Calculated properties

| crystal | symmetry | functional | ΔHf [eV atom⁻¹] | experimental value |
|---|---|---|---|---|
| LiCrGe2O6 | C2/c | DFT-r2SCAN | -2.04 | - |
| Bi2O3 | Pnma | r²SCAN+rVV10 | -1.30 | Bi2O3 (P21/c): formation enthalpy = -578.2 kJ/mol (298 K) |